Calculated properties

Crystal & Symmetry & System & Theory & Remark & ΔH_f [eV/atom] \\
\hline
GaAl2B2P5 & Imm2 & - & PET-MAD-S 1.6 (machine-learned potential) & - & -0.4 \\
AgAlO2 & I-42d & - & HSE06 & - & -2.0 \\
BaCu2Si & Pmmn & - & r²SCAN+SOC & doubtful: it includes the strain energy of another functional's geometry & -0.3 \\
Sr4Ag4TeS3Br4 & I4mm & - & BEEF-vdW & doubtful: it includes the strain energy of another functional's geometry & -1.3 \\
Mg4TiPt5 & P4/mmm & - & PET-OMAD-S (machine-learned potential) & - & -0.8 \\
V6Cr3MoAl2 & I4mm & - & r²SCAN-L & doubtful: it includes the strain energy of another functional's geometry & -0.1 \\
Tl2HgSiTe4 & I-42m & - & r²SCAN & doubtful: it includes the strain energy of another functional's geometry & -0.2 \\
Cd2HgS3 & Cmc21 & - & HSE06 & - & -0.6 \\
HfTiNi2Si2 & R3m & - & r²SCAN & - & -0.8 \\
plumboselite (Pb3SeO5) & - & atomically thin sheet, thickness 1 layer & HSE06 & doubtful: it includes the strain energy of another functional's geometry & -1.0 \\
Zr2Fe8Si3Ge & Amm2 & - & rMS-RPBEl & doubtful: it includes the strain energy of another functional's geometry & -0.4 \\
Cd4SeTe3 & Amm2 & - & PET-OMAD-S (machine-learned potential) & - & -0.4 \\
FrCs3CuBr3 & Amm2 & - & PBEsol & - & -1.2 \\
Ta2WC3 & I4/mmm & - & LDA & doubtful: it includes the strain energy of another functional's geometry & -0.4 \\
Ba3CaAg4Se2Te2F4 & I4mm & - & PBEsol & - & -2.0 \\
Cs2Rb2Na8As3P & Fmm2 & - & r²SCAN+D3(BJ) & doubtful: it includes the strain energy of another functional's geometry & -0.5 \\